Calculations on SiH3OC(CH3)(CHC(CH3)(O)) adsorbed on Ru(10-11) with rev-vdW-DF2 (remark: a lower, chelated state may have been missed; some starts fell apart, so it may be short-lived) yield a minimum adsorbate–surface O–Ru distance of 2.07 Å, a maximum C–C bond distance in the adsorbate of 1.49 Å, a longest carbon-oxygen bond length in the adsorbate of 1.35 Å, an O–Si bond distance in the adsorbate of 1.68 Å and a longest silicon-hydrogen bond length in the adsorbate of 1.49 Å.
Calculations on cleavage of the ZrF<sub>3</sub>(C<sub>2</sub>H<sub>4</sub>)–F bond in gas-phase ZrF<sub>4</sub>(C<sub>2</sub>H<sub>4</sub>) with PBE0-D3(BJ)//ωB97X-D3(BJ) (remark: not checked against measurements) yield a D_0 of 5.71 eV.
With r2SCAN, we obtain for an O atom (neighbours Zn at 1.91 Å (which has 3 O), Zn at 1.93 Å (4 O), Zn at 2.07 Å (4 O), In at 2.24 Å (5 O); 2.7 Å from the defect) at an O vacancy (charge +1; the missing O was bonded to 2 In, 1 Ga and 1 Zn; nearest metals Ga at 1.9 Å, Zn at 2.0 Å, In at 2.2 Å, In at 2.3 Å and Ga at 3.7 Å) in a-InGaZnO<sub>4</sub> (cooling rate 270 K/ps) (remark: a learned potential made the glass; it may ionize in a larger cell; this form is never the stable one in HSE06) a s-orbital spin population in the atom's PAW sphere of 0.007 electrons and a p-orbital spin population in the atom's PAW sphere of 0.023 electrons.
Calculations on the etch step *WOF2 + *F → WOF3(g) (the W is an adatom, and takes F from the terrace) on W(110) with a terrace F density of 3.5 per nm² (surface unit cell of 1.13 nm²) with r2SCAN+rVV10 (remark: not checked against measurements; a higher saddle may lie on the way) yield a kinetic barrier of 0.87 eV and a backward barrier from the adsorbed product state of 0.86 eV.
With r2SCAN+rVV10, we obtain for ferroelectric t-PbTiO<sub>3</sub>(001) (P4mm) between (001)-oriented chromium plates with no voltage across them (PbO-terminated film of 17 cation planes, bcc Cr electrodes coherently strained to the film, sharp interfaces, monodomain) (remark: not checked against measurements; carriers spilled into the film in r2SCAN+rVV10, so barriers and fields reflect a pinned band edge, not the interface) an electric field in the film perpendicular to the interfaces (positive in the polarisation direction) of 0.5 MV/cm.
Calculations on Mo(110)/bcc-Ta(110) (coincidence interface, interfacial solute: C) (1 solute per 0.63 nm², 9:8 surface unit cell match, twist angle 19.5°, Ta strain 1.1% and 1.1%) with RPBE (remark: not checked against measurements; an idealized interface, with no sites tried inside the Ta; an atom of the conductor has entered the other material) yield a ΔE<sub>seg</sub> for the lowest-energy segregation site, bulk Mo interstitial reference (negative = attractive) of -1.15 eV.
With HSE06, we obtain for tetragonal Co<sub>2</sub>LaB<sub>2</sub> (space group I4/mmm, #139) (crystal structure from r2SCAN) an areal ballistic conductance for transport normal to the (001) plane of 0.539 ×10¹⁵ S/m², an areal ballistic conductance for transport normal to the (100) plane of 0.429 ×10¹⁵ S/m², an areal ballistic conductance for transport normal to the (110) plane of 0.453 ×10¹⁵ S/m², an areal ballistic conductance for transport normal to the (101) plane of 0.441 ×10¹⁵ S/m² and an areal ballistic conductance for transport normal to the (111) plane of 0.460 ×10¹⁵ S/m².
Calculations on the reaction Ru(dmbd)(CO)3 → Ru(CO)3* + dmbd* (Ru(dmbd)(CO)3 = tricarbonyl(2,3-dimethylbutadiene)ruthenium) at a full inhibitor layer of ethanol (bound by EtOH → C2H5O* + ½ H2; 6.7 per nm²), less one molecule per cell, on pristine (100) surface of TiN (surface cell area 1.78 nm², p = 10 Pa) with transition-state theory on optB88-vdW//r2SCAN+rVV10 (remark: not checked against measurements; a by-product's leaving isn't counted; a structure isn't fully relaxed; from a constrained structure, not a true saddle; its electronic state is in doubt; the product can fall back, so it assumes a further step that takes 1 s; with estimated vibrations) yield a base-10 logarithm of the per-site net rate in s⁻¹ at 150 °C, assuming no competing reactions of -29.4, a base-10 logarithm of the per-site net rate in s⁻¹ at 250 °C, assuming no competing reactions of -26.5 and a base-10 logarithm of the per-site net rate in s⁻¹ at 350 °C, assuming no competing reactions of -24.5.
With PBEsol Born charges, we obtain for the cell's unreacted O-H bonds (12, held in place) around the step O-H* + HfI4 → O-HfI3* + HI on hydroxylated (0001) surface of α-Al<sub>2</sub>O<sub>3</sub> at a bridging OH coverage of 15.3 nm⁻² (1.4 nm² supercell) (remark: not checked against measurements; the product may have lower forms; rough, from few k-points) a sum of the infrared intensities of their stretching vibrations after the step, for light polarized along the surface normal of 67 km/mol.
With r2SCAN-D4//ωB97X-D3(BJ), we obtain for the gas-phase dissociative ionization e⁻ + GaCl3(SMe2) → GaCl3 + Me2S⁺ + 2 e⁻ (remark: not checked against measurements) a thermochemical threshold at 0 K of 9.59 eV.
Calculations on gaseous Mo(Me-amd)⁻ (septet, anion of: (N,N'-dimethylacetamidinato)molybdenum) with PBE0-D3(BJ)//ωB97X-D3(BJ) (remark: a ground state's spin is unsure) yield a spin-state splitting E<sub>el</sub>(quintet) − E<sub>el</sub>(septet) of 0.27 eV.
With PBEsol ΔSCF on r2SCAN+rVV10 geometries, we obtain for an O atom (in a molecule with no bond to the surface; bonded to C; accepting an H bond from N) of intact adsorbed HCOOH on Si<sub>3</sub>N<sub>4</sub>(0001) (β phase, NH<sub>2</sub>: 6.0 nm⁻², NH: 6.0 nm⁻²) (θ = 0.67 nm⁻²) (remark: its lab check passed, but had no case like this) an E<sub>B</sub>(O 1s) (adsorbate-free surface E<sub>vac</sub> = 0, calibrated to one experimental line) of 536.33 eV.
With rev-vdW-DF2 with HSE06 band edges, we obtain for the point defect P<sub>i</sub> in InAs (Δμ<sub>i</sub> = 0 for all elements, relative to the elemental phases) (remark: a lower state may be missing; not checked against measurements) an energy of defect formation with the Fermi level at the gap centre of 2.19 eV and an energetically most favorable charge state, Fermi level halfway between VBM and CBM of 1 e.
With transition-state theory on r2SCAN+rVV10, we obtain for the reaction Si-C + H2S → Si-SH + H-C of one molecule with one Si-C bond in a-SiCN:H with 39 at.% H (modeled as Si<sub>36</sub>N<sub>22</sub>C<sub>28</sub>H<sub>54</sub>) (one representative bond, r = 1.85 Å, attacked atom Si (neighbors H ×1, N ×1, C ×2), leaving atom C (neighbors H ×1, Si ×3, angles to the bond 106°/110°/116°)) (remark: not checked against measurements; the glass is a bond-switching model; rough, as the saddle's unstable mode wasn't resolved; no tunnelling or back reaction) a log10 of the attempt frequency in s⁻¹ at 25 °C, including the zero-point energy factor of 12.8, a log10 of the first-order rate constant in s⁻¹ at 400 °C for a molecule adjacent to the bond of -11.0, a base-10 logarithm of the per-bond reaction rate in s⁻¹ under equilibrium with the gas phase (p = 1 bar, T = 400 °C) of -17.4, a log10 of the attempt frequency in s⁻¹ at 400 °C, including the zero-point energy factor of 12.5, a log10 of the first-order rate constant in s⁻¹ at 900 °C for a molecule adjacent to the bond of -1.0 and a base-10 logarithm of the per-bond reaction rate in s⁻¹ under equilibrium with the gas phase (p = 1 bar, T = 900 °C) of -7.7.
With HSE06-D3(BJ)//r2SCAN+rVV10, we obtain for the etch step (*O)3Si(OH) + HF(g) + H2O(g) → (*O)3SiF + H2O(g) + H2O(g) (HF replacing OH, with H2O as the proton's relay) on amorphous SiO2 with 4.1 OH per nm² (at a site where one Si atom starts bonded to O at 1.60, O at 1.63, O at 1.64, O at 1.64 Å, 1.45 nm² cell) (remark: r2SCAN+rVV10 missed its lab check on barriers; one patch of a glass that a learned potential made; one site of one small amorphous model; the surface is metastable, as it has a lower form) an activation energy from the adsorbed state of 0.90 eV, an energy of the TS referenced to the separated reactants of -0.42 eV, a backward barrier from the adsorbed product state of 0.79 eV and an overall activation barrier including product desorption (maximum energy increase from any state to a subsequent one) of 1.04 eV.
Calculations on the thermal ALD recipe for Rh on Rh(111) (Rh(Me-amd)(CO)<sub>2</sub> pulse, purge, CH<sub>3</sub>CH(CH<sub>3</sub>)OH pulse, purge) (doses: 10 Pa for 2 s then 100 Pa for 10 s, with 5 s purges, Me-amd: N,N'-dimethylacetamidinate) with a mean-field microkinetic model on RPBE//rev-vdW-DF2 (worse than guessing on published processes) (remark: this model missed its lab check; the model has no sink for the precursor's carbon, so any that stays limits growth; self-limited growth; growth that counts as self-limited may still rise with the dose) yield a net areal density of Rh atoms added per cycle at 200 °C of 6.2 atoms/nm².